formula  symmetry  system  theory  remark  result
hexagonal Pt$_{3}$Zr$_{5}$  P6$_{3}$/mcm  r2SCAN structure  PBEsol  -  product ρλ of resistivity and mean free path (constant mean free path, along a) 24.6 ×10⁻¹⁶ Ω m²; product ρλ of resistivity and mean free path (constant mean free path, along c) 9.19 ×10⁻¹⁶ Ω m²; product ρλ of resistivity and mean free path (constant mean free path, from the conductivity's mean over directions) 15.8 ×10⁻¹⁶ Ω m²
beta-YAl3  R-3m  r2SCAN structure  HSE06  -  ballistic conductance per area (across the (0001) plane) 0.398 ×10¹⁵ S/m²; ballistic conductance per area (across the (10-10) plane) 0.370 ×10¹⁵ S/m²; ballistic conductance per area (across the (11-20) plane) 0.376 ×10¹⁵ S/m²; ballistic conductance per area (across the (10-11) plane) 0.378 ×10¹⁵ S/m²
polar orthorhombic (Pca21) Hf0.5Zr0.5O2 with Gd on 6.25% of the cation sites and compensating vacancies on 1.56% of the O sites  -  (111) film at +1% biaxial strain, one quasi-random Hf15Zr15Gd2O63 cell, uniform polarization reversal through the tetragonal structure  r2SCAN+rVV10  the tetragonal structure is distorted; 4f levels left out  volume per cation site (at the transition state) 34.16 Å³; computed band gap (at the transition state) 4.1 eV
dissociative ionization of gaseous SnH$_{2}$(AsH$_{3}$) by electron impact to give SnH$_{2}$ + AsH$_{3}$⁺ + 2 e⁻  -  -  B2GP-PLYP-D3(BJ)//ωB97X-D3(BJ)  not checked against measurements  thermochemical threshold energy at 0 K 10.23 eV
Al(EtCp)Cl2 adsorbed on Al/Ir-terminated IrAl(110)  -  -  r2SCAN+rVV10//rev-vdW-DF2  the same calculation in rev-vdW-DF2 missed its lab check  adsorption energy (negative if bound) -3.62 eV; formation energy (against Al(s), CH4(g), HCl(g) and H2(g)) 1.82 eV
silicon (100) surface, initially bare with p(2×2) buckled dimers, after adsorption of 0.8 × 10¹⁴ HCl molecules/cm²  -  1.18 nm² cell  r2SCAN+rVV10  -  mean Bader charge (added H bonded to 1 Si) -0.66 e; mean H-Si bond length (added H bonded to 1 Si) 1.490 Å
GaAs  -  complex of As-site N and a missing Ga atom, charge -1, spin 1, about Cs symmetry  DD-PBE0 on HSE06 geometries  -  net spin on all the As atoms 1.66 electrons; net spin on all the Ga atoms 0.32 electrons; net spin on all the N atoms 0.03 electrons
bare Ru(0001)  -  reaction [C2H3O2]* + Ru(cymene)(chd) → [C2H3O2]Ru(cymene)* + chd (Ru(cymene)(chd) = (1,3-cyclohexadiene)(p-cymene)ruthenium) at a full inhibitor layer of acetic acid (bound by AcOH → C2H3O2* + ½ H2; 7.6 per nm²), 1.57 nm² cell, gas at 10 Pa  transition-state theory on r2SCAN+rVV10  not checked against measurements; a spectator ligand has slipped on or left its metal; from a constrained structure, not a true saddle; the constraint may raise the top; with estimated vibrations  log10 of the net rate per site in s⁻¹, ignoring competing reactions (150 °C) -35.1; log10 of the net rate per site in s⁻¹, ignoring competing reactions (250 °C) -28.4; log10 of the net rate per site in s⁻¹, ignoring competing reactions (350 °C) -23.9
gas-phase dissociative ionization e⁻ + InMe2(OAc) → InMe(OAc)⁺ + CH3 + 2 e⁻  -  -  ωB97M-V//ωB97X-D3(BJ)  not checked against measurements  thermochemical threshold energy at 0 K 9.28 eV
a-InGaZnO$_{4}$ model prepared by cooling at 3 K/ps  -  Ga atom (neighbours O at 1.91, 1.92, 2.01 and 2.03 Å; H at 1.61 Å; nearest metal Ga at 2.93 Å; 1.61 Å from the defect) at an O vacancy holding two H (charge +2; as one H on metal and a hydroxyl; the missing O was bonded to 3 Ga; nearest metals Ga at 1.6 Å, Ga at 2.1 Å, Ga at 2.7 Å, Ga at 2.9 Å and In at 3.4 Å)  r2SCAN  such values missed their lab check; a learned potential made the glass; includes a lasting rearrangement of the glass  quadrupole coupling C_Q of ⁷¹Ga -24.2 MHz; field-gradient asymmetry η 0.51
clean (100) surface of TiN  -  surface N atom (bonded to 5 Ti, and to Ta of the adsorbate; 0.2 Å above the adsorbate-free surface's top heavy atom) beside intact adsorbed Ta(NMe2)5, coverage 0.86 per nm²  r2SCAN ΔSCF on r2SCAN+rVV10 geometries  its lab check passed, but had no case like this  core-level N 1s binding energy (from the Fermi level, calibrated to one measured line) 397.63 eV; core-level N 1s binding-energy shift (relative to the substrate's own line) 0.41 eV; initial-state part of the N 1s shift (relative to the substrate's own line) 0.42 eV; final-state (screening) part of the N 1s shift (relative to the substrate's own line) -0.01 eV
W in place of one Si atom in the top plane of the Si-terminated tetragonal MoSi2(112) surface  -  -  RPBE on rescaled rev-vdW-DF2 geometries  the same calculation in rev-vdW-DF2 missed its lab check on pure metals  substitution energy (W taken from solid W, Si returned to solid Si) 2.58 eV; segregation energy (from the like site 4.4 Å deep, negative if this site is favored) 0.14 eV
gas-phase reaction [CaH2]2 → 2 CaH2  -  -  a collision-limit estimate on r2SCAN-D4//PBE0-D3(BJ)  not checked against measurements  log10 of an upper bound on the high-pressure rate constant in s⁻¹ (200 °C) -8.2; log10 of an upper bound on the high-pressure rate constant in s⁻¹ (300 °C) -3.7; log10 of an upper bound on the high-pressure rate constant in s⁻¹ (400 °C) -0.6
4H-SiC  -  complex of C-site F and a missing Si atom, on the hexagonal site of C and the quasi-cubic site of Si, net spin 0 μB at charge -1 and 1 μB at charge -2, in a metastable form at charge -2  HSE06 + one-dimensional multiphonon theory  such values missed their lab check badly, and real capture can be far faster  direct multiphonon capture cross-section at 300 K (electron capture at charge -1) 5.9e-17 cm²; direct multiphonon capture cross-section at 150 K (electron capture at charge -1) 1.9e-17 cm²; direct multiphonon capture cross-section at 450 K (electron capture at charge -1) 8.9e-17 cm²; direct multiphonon capture coefficient at 300 K (electron capture at charge -1) 1.2e-09 cm³/s; activation energy of the capture cross-section near 300 K (electron capture at charge -1) 0.03 eV
cubic GaSb  F-43m  anti-phase boundary on the (110) plane, under 3% tensile strain along the plane's normal, counting the work against that constant stress, repeated every 32 Å  TASK on r2SCAN geometries  not checked against measurements  computed band gap narrowing 0.098 eV; valence band edge relative to the perfect crystal's 0.056 eV; conduction band edge relative to the perfect crystal's -0.041 eV
gas-phase dissociative ionization e⁻ + MoO2(OiPr) → MoO(OiPr)⁺ + O + 2 e⁻  -  -  B2GP-PLYP-D3(BJ)//ωB97X-D3(BJ)  not checked against measurements  thermochemical threshold energy at 0 K 13.97 eV